CuGa2HfPd in I-4m2 was studied in PBEsol, where its density of states within about 0.2 eV of the Fermi energy equals 0.669 states/eV per atom.
Cu2HgO4 in I4_1/amd was studied in r2SCAN, where its average volume per atom equals 12.5 Å³ per atom.